DFT results

PBE+D3 run on Li₄SeSO₈ (P1̄, No. 2) (remark: doubtful: it includes the strain energy of another functional's geometry) finished: energy of mixing from Li2SO4 and Li2SeO4 in the P21/c structure = 3.075 meV/atom